DFT results

| formula | case | theory | remark | passivation energy E$_{pass}$ vs. molecular N$_{2}$ (E$_{F}$ = E$_{v}$ + E$_{g}$/2 of Si, exothermic if negative) [eV] | ΔE$_{pass}$ (from NH$_{3}$, 3/2 H$_{2}$ released, E$_{F}$ at Si midgap, negative if exothermic) [eV] |
|---|---|---|---|---|---|
| added N atom at a regular Si-Si bond near the Si$_{4}$O$_{5}$N$_{2}$/Si(001) interface | 0.1 Å deep in a-Si$_{4}$O$_{5}$N$_{2}$, measured from interface 2 | DFT-r2SCAN | one site in one model; a lower state of another sort isn't counted; not checked against measurements | -0.98 | 0.01 |